{"compound": "Ge(100)-2×1 with the dangling bond of every dimer atom saturated by one H", "system": "etch step (*Ge)2(*GeH)Ge• + HCl(g) → (*Ge)2(*GeH)GeCl + H(g) (the dangling bond taking Cl from HCl), 1.28 nm² cell", "method": "rev-vdW-DF2//r²SCAN+rVV10", "remark": "not checked against measurements", "reactant adsorption energy (negative if bound) [eV]": -0.24, "energy of the separated products relative to the separated reactants [eV]": 0.94, "reaction energy from separated reactants to adsorbed products [eV]": 0.90, "E_des of the gaseous product [eV]": 0.03}
{"compound": "clean SrO-terminated (001) surface of tetragonal SrTiO3", "system": "etch step CF4(g) → CF3 (on 1 O and 1 Sr) + F (on 4 Sr and 1 Ti), with the surface's Ti-O, Sr-O and Sr-O parted (CF4 breaking its C-F bond), 1.21 nm² cell", "method": "RPBE//r²SCAN+rVV10", "remark": "not checked against measurements", "adsorption energy before reaction (negative if bound) [eV]": 0.09, "reaction energy relative to the separated reactants [eV]": -2.93}